Simulation summary

r2SCAN run on Sc2InN, film, in (10-10) orientation,, about 14 Å thick (on the ordered crystal's own axes), with Al for the outermost In finished: work function = 3.42 eV